Task: estimate the PBEsol at r2SCAN's lattice result for the (B<sub>Ga</sub>–N<sub>i</sub>) defect complex in wurtzite GaN (defect charge +2, Cs point symmetry).
Answer: mean distance from N to 2 N neighbours (for the defect's N) 1.393 Å and mean distance from B to 3 N neighbours (for the defect's B) 1.464 Å